Computed values

With DFT (r2SCAN), we obtain for orthorhombic SrZn3Al2 (space group No. 63) an average Bader volume per Sr atom of 20.1 Å³, an average Bader volume per Zn atom of 22.7 Å³ and an average Bader volume per Al atom of 14.5 Å³. With r²SCAN+rVV10, we obtain for monoclinic TlAuI2Cl2 (space group No. 15) an average Bader volume per Tl atom of 31.9 Å³, an average Bader volume per Au atom of 21.5 Å³, an average Bader volume per I atom of 40.6 Å³ and an average Bader volume per Cl atom of 29.6 Å³. Calculations on Gd4Ni2Zn3 (space group P2/m) with DFT (r2SCAN) yield an average Bader volume per Gd atom of 19.5 Å³, an average Bader volume per Ni atom of 18.5 Å³ and an average Bader volume per Zn atom of 24.3 Å³. Calculations on orthorhombic Fr2Rh3Se4 (space group No. 69) with r²SCAN+rVV10 yield an average Bader volume per Fr atom of 39.2 Å³, an average Bader volume per Rh atom of 19.9 Å³ and an average Bader volume per Se atom of 29.0 Å³. Calculations on HfNbSi (space group Pnma) with DFT (r2SCAN) yield an average Bader volume per Hf atom of 15.1 Å³, an average Bader volume per Nb atom of 17.1 Å³ and an average Bader volume per Si atom of 20.7 Å³. Calculations on orthorhombic CsYUSe5 (space group No. 63) with r²SCAN+rVV10 yield an average Bader volume per Cs atom of 37.0 Å³, an average Bader volume per Y atom of 15.0 Å³, an average Bader volume per U atom of 20.1 Å³ and an average Bader volume per Se atom of 34.4 Å³. Calculations on hexagonal Y3MnIn3Ge2 (space group No. 189) with DFT (r2SCAN) yield an average Bader volume per Y atom of 17.0 Å³, an average Bader volume per Mn atom of 17.9 Å³, an average Bader volume per In atom of 25.1 Å³ and an average Bader volume per Ge atom of 28.5 Å³. With DFT (r2SCAN), we obtain for Sr2NiPtN (space group P4/mmm) an average Bader volume per Sr atom of 17.7 Å³, an average Bader volume per Ni atom of 17.3 Å³, an average Bader volume per Pt atom of 33.5 Å³ and an average Bader volume per N atom of 13.7 Å³. With DFT (r2SCAN), we obtain for tetragonal Ca2Pd4InSi3 (space group No. 115) an average Bader volume per Ca atom of 13.6 Å³, an average Bader volume per Pd atom of 22.0 Å³, an average Bader volume per In atom of 19.1 Å³ and an average Bader volume per Si atom of 17.0 Å³. Calculations on hexagonal Ti6NiSn2 (space group No. 189) with DFT (r2SCAN) yield an average Bader volume per Ti atom of 13.2 Å³, an average Bader volume per Ni atom of 21.5 Å³ and an average Bader volume per Sn atom of 28.9 Å³. With DFT (r2SCAN), we obtain for Rb2SiH2F4 (space group C2/m) an average Bader volume per Rb atom of 24.7 Å³, an average Bader volume per Si atom of 2.9 Å³, an average Bader volume per H atom of 11.0 Å³ and an average Bader volume per F atom of 14.7 Å³. Calculations on hexagonal YCo3GeB (space group No. 191) with DFT (r2SCAN) yield an average Bader volume per Y atom of 14.0 Å³, an average Bader volume per Co atom of 12.5 Å³, an average Bader volume per Ge atom of 15.1 Å³ and an average Bader volume per B atom of 8.0 Å³. With DFT (r2SCAN), we obtain for orthorhombic TmRuGe (space group No. 62) an average Bader volume per Tm atom of 15.1 Å³, an average Bader volume per Ru atom of 20.7 Å³ and an average Bader volume per Ge atom of 18.2 Å³. Calculations on RaUO4 (space group Pbcm) with DFT (r2SCAN) yield an average Bader volume per Ra atom of 27.0 Å³, an average Bader volume per U atom of 14.5 Å³ and an average Bader volume per O atom of 15.0 Å³. Calculations on orthorhombic NaBa3Y3Si6O20 (space group No. 40) with DFT (r2SCAN) yield an average Bader volume per Na atom of 9.4 Å³, an average Bader volume per Ba atom of 24.6 Å³, an average Bader volume per Y atom of 12.4 Å³, an average Bader volume per Si atom of 2.8 Å³ and an average Bader volume per O atom of 16.7 Å³. With DFT (r2SCAN), we obtain for hexagonal Ni3InSn5 (space group No. 191) an average Bader volume per Ni atom of 13.2 Å³, an average Bader volume per In atom of 26.8 Å³ and an average Bader volume per Sn atom of 24.0 Å³. Calculations on triclinic CH7N5O3 (space group No. 2) with r²SCAN+rVV10 yield an average Bader volume per C atom of 4.1 Å³, an average Bader volume per H atom of 2.9 Å³, an average Bader volume per O atom of 15.4 Å³ and an average Bader volume per N atom of 12.6 Å³. With r²SCAN+U, we obtain for monoclinic MnVO4·H2O (space group No. 15) an average Bader volume per Mn atom of 8.2 Å³, an average Bader volume per V atom of 7.5 Å³, an average Bader volume per O atom of 16.2 Å³ and an average Bader volume per H atom of 1.8 Å³. Calculations on tetragonal Hf3TiZn4 (space group No. 123) with DFT (r2SCAN) yield an average Bader volume per Hf atom of 16.6 Å³, an average Bader volume per Ti atom of 12.3 Å³ and an average Bader volume per Zn atom of 18.5 Å³. Calculations on tetragonal YFe2SiP (space group No. 107) with DFT (r2SCAN) yield an average Bader volume per Y atom of 14.3 Å³, an average Bader volume per Fe atom of 12.5 Å³, an average Bader volume per Si atom of 16.1 Å³ and an average Bader volume per P atom of 18.6 Å³. With DFT (r2SCAN), we obtain for orthorhombic Pd8Bi2S (space group No. 71) an average Bader volume per Pd atom of 17.0 Å³, an average Bader volume per Bi atom of 19.4 Å³ and an average Bader volume per S atom of 13.7 Å³. With DFT (r2SCAN), we obtain for LiNdSn2 (space group Cmcm) an average Bader volume per Li atom of 3.3 Å³, an average Bader volume per Nd atom of 23.9 Å³ and an average Bader volume per Sn atom of 35.0 Å³. Calculations on KCuPO4 (space group P21) with r²SCAN+U yield an average Bader volume per K atom of 19.9 Å³, an average Bader volume per Cu atom of 11.6 Å³, an average Bader volume per P atom of 2.8 Å³ and an average Bader volume per O atom of 16.0 Å³. Calculations on B2 magnesium oxide with DFT (r2SCAN) yield an average Bader volume per Mg atom of 4.7 Å³ and an average Bader volume per O atom of 13.3 Å³.